Simulation summary

Task: estimate the ωB97X-D3(BJ) result for the gas-phase insertion RhCl(PF3)2 + SiH2 → Rh(SiH2Cl)(PF3)2.
Answer: r(Rh–Cl) of the reacting bond in the first reactant 2.26 angstrom, Mayer bond order in reactant 1 of the Rh–Cl bond involved in the reaction 0.86 and q_Hirshfeld(Rh) in the first reactant 0.13 e

Task: estimate the ωB97X-D3(BJ) result for the gas-phase insertion RhCl(CO)2 + SiCl2 → Rh(SiCl3)(CO)2.
Answer: r(Rh–Cl) of the reacting bond in the first reactant 2.24 angstrom, Mayer bond order in reactant 1 of the Rh–Cl bond involved in the reaction 0.84 and q_Hirshfeld(Rh) in the first reactant 0.27 e

Q: What does ωB97X-D3(BJ) give for the gas-phase silyl-transfer TS leading from the reactants RhCl(PF3)2 and Si2H6 to the products Rh(SiH3)(PF3)2 and SiH3Cl (singlet path, step 2 of 2)?
A: The r_Rh–Cl (bond cleaved in the reaction) is 2.39 angstrom, the MBO of the Rh–Cl bond that breaks in the reaction is 0.53, the bond length d_Si–Si of the cleaving bond is 3.53 angstrom, the Mayer index for the Si–Si bond that undergoes scission is 0.03, the rhodium–silicon distance for the bond that the reaction forms is 2.40 angstrom and the Mayer bond order of the Rh–Si bond formed in the reaction is 0.82.

Q: What does ωB97X-D3(BJ) give for gaseous RhCl (name: rhodium monochloride)?
A: The Rh–Cl distance is 2.271 angstrom.

Q: What does ωB97X-D3(BJ) give for gaseous RhCl(CO)2 (name: dicarbonylchlororhodium)?
A: The Rh–Cl distance is 2.244 angstrom, the shortest center-to-ligand Rh-C distance is 1.808 angstrom, the longest Rh(center)–C(ligand) distance is 1.872 angstrom, the angle C-Rh-C is 89 deg, the smallest angle between Rh–C and Rh–Cl bonds at the same Rh atom is 100 deg and the maximum C-Rh-Cl angle is 171 deg.

Q: What does ωB97X-D3(BJ) give for the gas-phase silyl-transfer TS leading from the reactants RhCl3 and SiH4 to the products Rh(SiH3)Cl2 and HCl (triplet path)?
A: The distance between the Rh and Cl atoms of the bond being broken is 2.30 angstrom, the MBO of the breaking Rh–Cl bond is 0.84, the distance between the H and Si atoms of the bond being broken is 2.14 angstrom, the MBO of the breaking H–Si bond is 0.10, the bond-forming Rh···Si distance is 2.40 angstrom and the MBO of the forming Rh–Si bond is 0.74.

Task: estimate the ωB97X-D3(BJ) result for an intermediate of the gas-phase abstraction RhCl3 + CH3 → RhCl2 + CH3Cl (doublet, with both the old and the new bonds).
Answer: r_Rh–Cl (bond cleaved in the reaction) 2.30 angstrom, MBO of the Rh–Cl bond that breaks in the reaction 0.58, carbon–chlorine distance for the bond that the reaction forms 1.79 angstrom and Mayer bond order of the C–Cl bond formed in the reaction 0.90